Simulation summary

| compound | space group | case | functional | result |
|---|---|---|---|---|
| InPd8 | I4/mmm, tetragonal | (110) facet, 17.6 Å slab | PBEsol | calculated energy band gap 0.00 eV |
| BeS | P-3m1 | - | r2SCAN+D3(BJ) | average electron effective mass 0.51 m0 |